Calculated properties

- CaTiO3 (perovskite, 8 f.u. cell, 2 Sr in place of Ca, 2 Hf in place of Ti), one quasi-random cell, stress-free, space group Cc, pseudocubic axes a ≤ b ≤ c: PBEsol on r2SCAN+rVV10 geometries (remark: not checked against measurements) average Born effective charge of Sr along the a axis 2.44 e, mean Born effective charge Z*bb of Sr 2.44 e, average dynamical effective charge of strontium in the c direction 2.61 e, average Born effective charge of Ca along the a axis 2.49 e, mean Born effective charge Z*bb of Ca 2.49 e, average dynamical effective charge of calcium in the c direction 2.56 e